crystal, functional, remark, activation barrier from the separately adsorbed reactants [eV]
"conversion of surface-bound cyclo[C(CHCH)CCHCHCHCH] to cyclo[C(CHCH)CCCHCHCH] by O adatoms, with OH* as co-product, on Mo(321)", r2SCAN+rVV10//rev-vdW-DF2, the same calculation in rev-vdW-DF2 missed its lab check, 1.14
elementary step CCHOH* + O* → CCHO* + OH* on Ru(0001), r2SCAN+rVV10//rev-vdW-DF2, the same calculation in rev-vdW-DF2 missed its lab check; the top lies below the separated reactants or products, 0.53
the reaction cyclo[CH(O)CH2CH2CHCHCH]* + O* → cyclo[CH(O)CH2CHCHCHCH]* + OH* on Rh(111), RPBE//rev-vdW-DF2, -, 1.36